When the recoil ejection of AlF from the surface of rearranged form of amorphous Al2O3 with F, then modified (O replaced by 2 F: 1.8 per nm²) (collective outward surface-normal kick of AlF, 1 Al-O and 3 Al-F substrate bonds, Al 1.46 Å below the highest atom, 1.11 nm² cell, 0 K) is calculated with HSE06 on r2SCAN geometries (remark: not checked against measurements; a learned potential made the glass), the frozen-fragment dissociation energy for loss of neutral AlF is 12.75 eV. When gaseous HI (name: hydrogen iodide) is calculated with binary-encounter-Bethe (BEB) theory on Hartree-Fock orbitals with an ωB97M-V threshold (remark: this method missed its lab check), the maximum total ionisation cross section by electron impact is 5.96 Å². We ran r2SCAN on an O atom (bonded to 2 In and 2 Ga; 3.93 Å from the defect) at an O vacancy holding one H (charge -1; as H on metal; the missing O was bonded to 3 In; nearest metals In at 1.9 Å, In at 2.0 Å, In at 2.4 Å, In at 3.0 Å and Ga at 3.5 Å) in a-InGaZnO (In:Ga:Zn = 3:2:1) (remark: such values missed their lab check; a learned potential made the glass; metals trap two of the electrons, and in HSE06 such forms are almost never as stable as charge +1) and found that its C_Q (e²qQ/h) of ¹⁷O is 2.38 MHz and its asymmetry parameter η of the electric field gradient tensor is 0.75. When a C atom (bonded to 3 H and Ga; one of 2 alike) of intact adsorbed GaMe3 on adsorbate-free Co(0001) (1.19 nm⁻² coverage) is calculated with r2SCAN ΔSCF on r2SCAN+rVV10 geometries (remark: not checked against measurements; at best metastable, as a reacted form is lower), the C 1s CLS (ref.: C bonded to 3 H and Ga in GaMe3 gas, WF of adsorbate-free surface added) is -1.71 eV, the initial-state part of the C 1s shift (relative to C bonded to 3 H and Ga in gaseous GaMe3, after adding the adsorbate-free surface's work function) is 0.74 eV and the final-state (screening) part of the C 1s shift (relative to C bonded to 3 H and Ga in gaseous GaMe3, after adding the adsorbate-free surface's work function) is -2.45 eV. We ran HSE06 on r2SCAN geometries on an O atom (bonded to 2 In and 2 Zn; 2.60 Å from the defect) at an O vacancy holding two H (charge 0; as two H on metals; the missing O was bonded to 1 In and 3 Zn; nearest metals Zn at 1.8 Å, In at 1.8 Å, Zn at 2.2 Å, Zn at 2.7 Å and In at 3.2 Å) in amorphous indium-zinc oxide (1:2 In:Zn) (remark: such values missed their lab check; a learned potential made the glass) and found that its C_Q (e²qQ/h) of ¹⁷O is -1.66 MHz. We ran r2SCAN + T-matrix and Boltzmann transport on a zirconium dopant on a magnesium site (Zr(Mg)) in MgO in Fm-3m (charge state +1, 1 unpaired electron, free-carrier scattering neglected) (remark: this method missed its lab check on dopants that give free carriers; the defect's scattering is probably a little low; leaves out scattering by the defect's spin or reorientation) and found that its k_L (300 K, defect conc. 1e17 cm⁻³) is 53.7 W/(m·K), its κ_L at 300 K with 1 × 10¹⁸ defects/cm³ is 53.5 W/(m·K), its lattice thermal conductivity at 300 K for a defect concentration of 1 × 10¹⁹ cm⁻³ is 50.9 W/(m·K), its lattice thermal conductivity κ_L (300 K, 1e20 defects/cm³) is 38.6 W/(m·K) and its lattice thermal conductivity at 300 K for a defect concentration of 1 × 10²¹ cm⁻³ is 17.9 W/(m·K). When the second intermediate in the aqueous cleavage of the Si-Si bond of SiF3-SiH3 (a cluster model of silicon) by HF2⁻ with NH4⁺ (3 further explicit waters, etchant at 1 mol/L, its parts already together, associative path; at this point: adduct) is calculated with ωB97M-V/SMD//B3LYP-D4, the Si-Si Wiberg bond order (bond to the leaving group) is 0.82, the charge of the central Si in Knizia's intrinsic atomic orbital scheme is 1.68 e and the intrinsic atomic orbital (IAO) charge of the departing silicon is 0.20 e. When a sodium dopant on an aluminum site (Na(Al)) in 2H-AlN (N↑ − N↓ equivalent to 2 μB at q = +2 and 3 μB at q = +1) is calculated with HISS (remark: the spin is unsure; may be a broken-symmetry spin state; such values missed their lab check), the classical (Franck-Condon) emission energy for radiative electron capture at charge +2 is 5.36 eV and the vertical hole photoionization energy of the defect in charge state +2 is 1.26 eV.